DFT results

r²SCAN+rVV10 predicts that CeLaO2Br2 (P4mm) has a mean atoms-in-molecules (AIM) charge on La of 2.09 e, a mean atoms-in-molecules (AIM) charge on Ce of 2.07 e, a mean atoms-in-molecules (AIM) charge on O of -1.34 e and a mean atoms-in-molecules (AIM) charge on Br of -0.75 e. r²SCAN gives Ac2CuSbS5 (Cmc21) a mean atoms-in-molecules (AIM) charge on Cu of 0.48 e, a mean atoms-in-molecules (AIM) charge on Ac of 2.07 e, a mean atoms-in-molecules (AIM) charge on Sb of 1.25 e and a mean atoms-in-molecules (AIM) charge on S of -1.17 e. r²SCAN predicts that RhW2Ti2 (I4/mmm) has a mean atoms-in-molecules (AIM) charge on Ti of 1.33 e, a mean atoms-in-molecules (AIM) charge on W of -0.59 e and a mean atoms-in-molecules (AIM) charge on Rh of -1.48 e. r²SCAN+rVV10 predicts that C14H6Br2S4 (P21/c) has a mean atoms-in-molecules (AIM) charge on C of -0.12 e, a mean atoms-in-molecules (AIM) charge on H of 0.08 e, a mean atoms-in-molecules (AIM) charge on S of 0.30 e and a mean atoms-in-molecules (AIM) charge on Br of -0.04 e. r²SCAN predicts that GaPtFe2 (P4/mmm) has a mean atoms-in-molecules (AIM) charge on Fe of 0.43 e, a mean atoms-in-molecules (AIM) charge on Pt of -1.26 e and a mean atoms-in-molecules (AIM) charge on Ga of 0.40 e. r²SCAN+U gives MoRb2OF5 (I4mm) a mean atoms-in-molecules (AIM) charge on Rb of 0.92 e, a mean atoms-in-molecules (AIM) charge on Mo of 2.78 e, a mean atoms-in-molecules (AIM) charge on O of -0.92 e and a mean atoms-in-molecules (AIM) charge on F of -0.74 e. r²SCAN gives Mn3ScC2 (Amm2) a mean atoms-in-molecules (AIM) charge on Sc of 1.53 e, a mean atoms-in-molecules (AIM) charge on Mn of 0.59 e and a mean atoms-in-molecules (AIM) charge on C of -1.65 e. r²SCAN gives InPtSc2 (P4/mmm) a mean atoms-in-molecules (AIM) charge on Sc of 1.54 e, a mean atoms-in-molecules (AIM) charge on Pt of -1.95 e and a mean atoms-in-molecules (AIM) charge on In of -1.14 e. r²SCAN gives Pd4Sr3Ba3 (Amm2) a mean atoms-in-molecules (AIM) charge on Ba of 1.05 e, a mean atoms-in-molecules (AIM) charge on Sr of 0.92 e and a mean atoms-in-molecules (AIM) charge on Pd of -1.48 e. r²SCAN predicts that Sc3PdGa3 (C2/m) has a mean atoms-in-molecules (AIM) charge on Sc of 1.55 e, a mean atoms-in-molecules (AIM) charge on Pd of -1.41 e and a mean atoms-in-molecules (AIM) charge on Ga of -1.08 e. r²SCAN predicts that GaTa4C2S (P-6m2) has a mean atoms-in-molecules (AIM) charge on Ta of 1.53 e, a mean atoms-in-molecules (AIM) charge on Ga of -0.73 e, a mean atoms-in-molecules (AIM) charge on C of -2.03 e and a mean atoms-in-molecules (AIM) charge on S of -1.32 e. r²SCAN gives NbVMo (Imma) a mean atoms-in-molecules (AIM) charge on Nb of 0.73 e, a mean atoms-in-molecules (AIM) charge on V of 0.30 e and a mean atoms-in-molecules (AIM) charge on Mo of -1.03 e. r²SCAN+rVV10 gives C18H15NO5 (Cc) a mean atoms-in-molecules (AIM) charge on C of 0.32 e, a mean atoms-in-molecules (AIM) charge on H of 0.09 e, a mean atoms-in-molecules (AIM) charge on O of -1.18 e and a mean atoms-in-molecules (AIM) charge on N of -1.21 e. r²SCAN+U gives V8Sr16O31 (P1) a mean atoms-in-molecules (AIM) charge on Sr of 1.58 e, a mean atoms-in-molecules (AIM) charge on V of 2.10 e and a mean atoms-in-molecules (AIM) charge on O of -1.36 e. r²SCAN predicts that Ta5Nb4Pd (P4/mmm) has a mean atoms-in-molecules (AIM) charge on Ta of 0.15 e, a mean atoms-in-molecules (AIM) charge on Nb of 0.12 e and a mean atoms-in-molecules (AIM) charge on Pd of -1.22 e. r²SCAN predicts that GaPtV (Cmmm) has a mean atoms-in-molecules (AIM) charge on V of 0.86 e, a mean atoms-in-molecules (AIM) charge on Pt of -1.22 e and a mean atoms-in-molecules (AIM) charge on Ga of 0.36 e.